Calculated properties

| crystal | case | method | remark | result |
|---|---|---|---|---|
| amorphous In-Zn-O with In:Zn = 5:1 | In atom (bonded to 6 O; to 5 O without the defect; 2.47 Å from the defect) at interstitial H (charge -1; as a hydroxyl; nearest metals In at 2.5 Å, In at 2.5 Å, In at 2.6 Å, In at 2.9 Å and In at 2.9 Å) | HSE06 on r²SCAN geometries | such values missed their lab check, which had only other elements; a learned potential made the glass; the structure isn't a minimum in HSE06; it may ionize in a larger cell; metals trap two of the electrons, and in HSE06 such forms are almost never as stable as charge +1; includes a lasting rearrangement of the glass | ¹¹⁵In NMR quadrupolar coupling parameter C_Q 283 MHz |
| amorphous In-Zn-O with In:Zn = 1:2 | In atom (bonded to 5 O; 2.64 Å from the defect) at interstitial H (charge +1; as a hydroxyl; nearest metals Zn at 2.4 Å, Zn at 2.4 Å, Zn at 2.5 Å, Zn at 2.6 Å and In at 2.6 Å) | HSE06 on r²SCAN geometries | such values missed their lab check, which had only other elements; a learned potential made the glass | ¹¹⁵In NMR quadrupolar coupling parameter C_Q 400 MHz |
| amorphous In-Ga-Zn oxide (In:Ga:Zn = 3:2:1) | In atom (bonded to 5 O; to 6 O without the defect; 3.97 Å from the defect) at an O vacancy holding one H (charge +1; as H on metal; the missing O was bonded to 1 In, 1 Ga and 2 Zn; nearest metals In at 2.0 Å, Zn at 2.1 Å, Zn at 2.3 Å, Ga at 2.5 Å and In at 3.6 Å) | HSE06 on r²SCAN geometries | such values missed their lab check, which had only other elements; a learned potential made the glass; includes a lasting rearrangement of the glass; the sign means little, as η is near 1 | ¹¹⁵In NMR quadrupolar coupling parameter C_Q 104 MHz |
| amorphous In-Ga oxide (In:Ga = 2:1) | In atom (with a share of the trapped electrons; neighbours O at 2.18, 2.23, 2.24, 2.29 and 2.47 Å; nearest metal In at 2.87 Å; 3.51 Å from the defect) at interstitial H (charge -1; as a hydroxyl; nearest metals Ga at 2.4 Å, In at 2.5 Å, In at 2.7 Å, In at 2.7 Å and In at 2.8 Å) | DFT-r2SCAN | such values missed their lab check, which had only other elements; a learned potential made the glass; metals trap two of the electrons, and in HSE06 such forms are almost never as stable as charge +1; the sign means little, as η is near 1 | ¹¹⁵In NMR quadrupolar coupling parameter C_Q 196 MHz; η_Q 0.93 |
| amorphous In-Zn-O with In:Zn = 2:1 | In atom (bonded to 6 O at 2.07 to 2.38 Å) (the higher in coupling of 2 such), defect-free, quenched sample 7 | r²SCAN with semicore states | such values missed their lab check, which had only other elements; a learned potential made the glass; the sign means little, as η is near 1 | ¹¹⁵In NMR quadrupolar coupling parameter C_Q 258 MHz |